First-principles data

Crystal	Space group	Case	Functional	Remark	Defect formation energy at mid-gap [eV]
AsS3Sc	#62	native As interstitial (As_i), growth conditions giving the lowest defect formation energy	r2SCAN+rVV10 with HSE06 band edges	further charges may be stable	0.69